DFT results

Compound & Functional & Result \\
\hline
TiAl-terminated Ti3AlC(001) (antiperovskite type) with a Ta(110) overlayer & r2SCAN+rVV10 & work of separation 3.47 J/m²; work of adhesion (at most twice the metal's surface energy) 3.47 J/m²; contact angle 78 degrees; spacing 2.31 Å \\
IrO2(110)/Mo3Al2C(100) & r2SCAN+rVV10 & work of separation 3.78 J/m²; shortest distance across 1.42 Å; contact potential 1.69 eV \\